When HfSeHBr in #160 is calculated with HSE06+D3(BJ), the CBM effective mass is 0.60 mₑ. We ran GGA-PBEsol on Mg2Zn3O5 in C2 and found that its CBM effective mass is 0.24 mₑ. We ran r2SCAN+D3(BJ) on VNb2TaS10 in #6 and found that its CBM effective mass is 1.01 mₑ. When Ni2SrBaO6 in #187 is calculated with HISS+SOC (remark: doubtful), the CBM effective mass is 1.31 mₑ. We ran r2SCAN+D3(BJ) on an ultrathin sheet of Mo2W3S7Se3 in #8 (layer count 1) and found that its CBM effective mass is 0.40 mₑ. When Sn4Ge4SeSTe6 in P-1 is calculated with r²SCAN (remark: doubtful: the gap is so narrow that the bands may be inverted), the CBM effective mass is 0.12 mₑ. When PtKRbTe2 in #44 is calculated with LDA (remark: doubtful), the CBM effective mass is 0.39 mₑ. We ran r2SCAN+D3(BJ) on a sheet of InGa2TeSe2 in Cm (2 layers) and found that its CBM effective mass is 0.17 mₑ. When a sheet of NaCN4H3O in Pmma (2 layers) is calculated with r²SCAN (remark: doubtful), the CBM effective mass is 4.24 mₑ. When NbTaMg4O9 in #158 is calculated with GGA-PBEsol, the CBM effective mass is 1.35 mₑ. When a sheet of WMoS3Se in C2/m (1 layer) is calculated with HSEsol, the CBM effective mass is 0.36 mₑ. We ran r2SCAN+rVV10 on an ultrathin sheet of Bi2Sb2STe5 in #10 (2 layers thick) and found that its CBM effective mass is 0.11 mₑ. We ran r2SCAN-L on Pb4Ca2TeSe3S2 in #25 and found that its CBM effective mass is 0.24 mₑ. When Al4ZnAs4Se in #160 is calculated with vdW-DF3-opt2 (remark: doubtful), the CBM effective mass is 0.11 mₑ. We ran r2SCAN+rVV10 on Co3RhTe4Br4 in R3m and found that its CBM effective mass is 0.79 mₑ. We ran rVV10 on InSrBF6 in #1 and found that its CBM effective mass is 0.87 mₑ.